DFT results

Compound; Theory; Remark; pK_a at 25 °C
aqueous equilibrium HI ⇌ I⁻ + H⁺; PBE0-D3(BJ)/SMD//B3LYP-D4 with 12 explicit outer waters; "the method's mean absolute error on like measurements is 1.6 log units; a species often fell apart among outer waters"; -16.0